{"formula": "pristine Cu(100)", "case": "ordered monolayer of the thiol C2H6S (R-SH → RS* + ½ H2, R = ethyl), 2-molecule cell, 5.26 molecules/nm²", "xc": "rev-vdW-DF2", "remark": "without the metal adatoms that real thiolates bind", "mean number of adsorbate–substrate bonds [per molecule]": 4, "average distance from the adsorbate's S to the surface Cu atoms it is bonded to [Å]": 2.34}